First-principles data

HSE06 run on monoclinic TiSrBaS₄ (P2₁/m, monoclinic), vacancy on the sulfur sublattice (V_S), on the 2e position, fractional coordinates 0.92, 0.25, 0.64 (remark: further charges may be stable) finished: double donor level (+2/+1) above E_v = 2.29 eV, double donor level (+2/+1) below E_c = 0.84 eV
r²SCAN run on (010) orthorhombic AlMgF₅ surface (Immm, orthorhombic), F termination above MgAlF₃ finished: occupied surface-state energy relative to the VBM = 0.99 eV, direction-averaged surface stress (tensile positive) = 0.2 N/m
r2SCAN with HSE06 band edges run on tetragonal PbTiO3 (P4mm), interstitial Ru (remark: further charges may be stable) finished: number of unpaired electrons (q = +4) = 4, number of unpaired electrons (q = +1) = 1, number of unpaired electrons (q = 0) = 0.00
r2SCAN+U run on (001) triclinic TiFeO₃ surface (P1, triclinic), Fe termination above 3 O, from the bulk band edges finished: CBM depth below vacuum = 2.92 eV